DFT results

ωB97M-V//ωB97X-D3(BJ) predicts that gaseous NiF2 (name: nickel difluoride) has a GS spin multiplicity of 3.
RPBE ΔSCF on r²SCAN+rVV10 geometries predicts that a surface N atom (bonded to 3 Ta, and to Hf of the adsorbate; 0.7 Å above the adsorbate-free surface's top heavy atom) beside intact adsorbed HfCp(NMe2)3 on bare, distorted (100) surface of cubic TaN (coverage 0.65 per nm²) (remark: its lab check passed, but had no case like this; the thin slab distorts; the surface is metastable, as it has a lower form; the slab is probably too thin, so it may be 0.4 eV off; a bond of the surface opens) has a BE(N 1s) relative to the Fermi edge with single-line experimental calibration of 396.66 eV and a N 1s chemical shift referenced to the substrate's own N 1s line of -1.79 eV.